Calculated properties

In2Al5Sb4As3 (space group R3m) (at 3 GPa) was studied in LC-ωPBE+SOC, where its calculated direct gap Eg,dir equals 5.523 eV.

Within GW (G₀W₀@PBEsol), LiSc2TaO6 (space group R3, No. 146) ((0001) in-plane biaxial strain of +2.25%) is found to have a calculated direct gap Eg,dir of 6.177 eV.

CsPd2H (space group Fd-3m, No. 227) was studied in mBEEF, where its E_f equals -0.14 eV per atom.

Within MACE-MPA-0 (machine-learned potential), NaSrTlCl6 (space group P312) is found to have an E_f of -1.64 eV per atom.

Within SevenNet-l3i5 (machine-learned potential), Y6Zn3Al2Ga (space group Immm, No. 71) is found to have a bulk modulus B of 64 GPa.

Within PET-OMat-S (machine-learned potential), InAgAs2 (space group P2/m, No. 10) is found to have a G_Hill of 10.50 GPa, a Young's modulus (Voigt–Reuss–Hill average) of 28.86 GPa, a νH of 0.374, a longitudinal sound velocity vl (polycrystalline) of 2.823 km s⁻¹, a polycrystalline transverse sound velocity of 1.268 km s⁻¹ and a θD from the mean sound velocity of 148.3 K.

Within HISS+SOC, Pb3SnSeTe3 (space group P4/mmm, No. 123) ((001) in-plane biaxial strain of +2%) is found to have a mean atomic volume of 33.4 Å³ per atom.

Within MACE-MPA-0 (machine-learned potential), In2BiSbS6 (space group Pmn21, No. 31) ((100) in-plane biaxial strain of +0.75%) is found to have a strain energy Es of 0.354 meV/atom and a ⟨σ∥⟩ (tension positive) of 0.285 GPa.

Within PET-OMAD-S (machine-learned potential), In6NP2As3 (space group P3m1, No. 156) is found to have a C44 of 23.50 GPa, a νH of 0.316, an empirically predicted hardness HV of 3.975 GPa, a longitudinal sound velocity vl (polycrystalline) of 4.226 km s⁻¹, a polycrystalline transverse sound velocity of 2.194 km s⁻¹ and a θD from the mean sound velocity of 249.9 K.

Within PBEsol, Mg3ZnS4 (space group R-3m, No. 166) is found to have a calculated direct gap Eg,dir of 2.066 eV.

Na2GeMoN4 (space group I-4, No. 82) (+1.6% uniaxial deformation along [001], cell otherwise fixed) was studied in r²SCAN (remark: without LO-TO splitting), where its highest optical phonon frequency at Γ equals 969 1/cm.

Within HSE06, ZrMn2O6 (space group P-31m, No. 162) (under 10 GPa pressure) (remark: not the ground state) is found to have a unit-cell parameter a of 4.785 Å, a unit-cell parameter c of 4.477 Å, a ρ of 5.556 g/cc, a mean NN distance of 1.882 Å, a minimum first-shell coordination distance d_min of Mn of 1.856 Å and a maximum distance from Mn to its first-shell neighbors of 1.856 Å.